Within HSE06 ΔSCF on r2SCAN+rVV10 geometries, a C atom (in C8H26N4Zr; bonded to 3 H and N; one of 8 alike) of reacted Zr(NMe2)4 (turned into C8H26N4Zr (with H2 from the slab, on O)) on hydroxylated monoclinic (-111) HfO2 with surface densities of 2.3 × 10¹⁴ cm⁻² terminal OH, 2.3 × 10¹⁴ cm⁻² bridging OH and 2.3 × 10¹⁴ cm⁻² H2O (θ = 0.76 nm⁻²) (remark: its lab check passed, but had no case like this; other products may be lower) is found to have a C 1s core ionization energy (relative to the vacuum level of the surface with no adsorbate, calibrated using one experimental peak) of 291.19 eV. Within r2SCAN+rVV10, the band of the Hf-N stretch of N bonded to two C and Hf (mixed with the skeletal bend at N bonded to two C and Hf; symmetric N-C stretch of CH3 bonded to N; one mode per cell) at the reacting site before the step O-Hf(C5H5)(NMe2)(OH)* + H2O → O-Hf(C5H5)(OH)2* + HNMe2 (earlier: HfCp(NMe2)3 binds at O-H and loses NMe2 as HNMe2, then H2O replaces the grafted group's NMe2 with OH, releasing HNMe2) on α-cristobalite SiO2(101) slab bearing 4.9 single silanols (≡Si-OH) per square nanometer of surface (1.6 nm² surface cell) is found to have an average bond length for the stretching mode of 2.039 angstrom, a Cartesian spring constant between the bonded atoms along the internuclear axis of 17.0 eV/Å² and a relative contribution of the named vibration to the band of 38 %. Ge on Si's site next to S on Si's site in diamond cubic Si [Fd-3m] (charge +1, spin 1/2, about C3v symmetry, nucleus: Si with 4 Si at 2.35 to 2.36 Å, 3.65 Å from the atom with the most spin, mean of 3 alike) was studied in PBEsol on HSE06 geometries (remark: the isotropic part lacks core polarization), where its isotropic part of the ²⁹Si hyperfine tensor equals -17.3 MHz and its ²⁹Si anisotropic hyperfine parameter b (with A∥ = a + 2b) equals -1.24 MHz. Within harmonic transition-state theory on RPBE//rev-vdW-DF2, N2H4* → 2 NH2* on Cp-precovered Rh(111) (1.3 Cp/nm²) (supercell area of 1.57 nm²) is found to have a log10 of the forward rate constant in s⁻¹ at 200 °C of 10.8, a log10 of the forward rate constant in s⁻¹ at 300 °C of 11.3, a log10 of the forward rate constant in s⁻¹ at 400 °C of 11.6 and a 300 °C reverse rate constant per site at unit coverages, log10(k/s⁻¹) of -0.7. Within RPBE//r2SCAN+rVV10, the reaction O(g) → O(surface) on 2.4 O per nm² adsorbed on fully Cl-capped Ge(111) (one Cl on every topmost Ge) (1.25 nm² supercell) (remark: r2SCAN+rVV10 missed its lab check on metals; a rebuilt layer, which a real surface needn't reach) is found to have a mean energy of reaction for building up this coverage from zero of -4.21 eV. Within HSE06, the complex formed by Ge replacing Al and an O vacancy defect (Ge_Al–Vac_O) in corundum (aluminium oxide) (total magnetization (μB): 1 for q = +2, 0 for q = +1) (remark: one charge is never the lowest (negative U); such barriers missed their lab check, and real ones can be far lower) is found to have a Marcus electron-capture barrier, q = +2 of 2.20 eV, a classical hole-capture energy barrier from the crossing of the configuration-coordinate curves, initial charge +1 of 0.03 eV and a Marcus barrier for valence-band hole capture by the +1 charge state of 0.02 eV. Within HSE06, Hg replacing Si (Hg_Si) in β-silicon nitride [P63/m, No. 176] (charge -1, spin 1/2, about Cs symmetry, nucleus: Si with 4 N at 1.68 to 1.74 Å, 1.68 Å from the atom with the most spin) (remark: the isotropic part lacks core polarization) is found to have a ²⁹Si A-tensor principal component of least magnitude of 14.8 MHz, a ²⁹Si A-tensor principal component of second-largest magnitude of 19.8 MHz and a largest-magnitude principal value of the ²⁹Si hyperfine tensor of 20.0 MHz.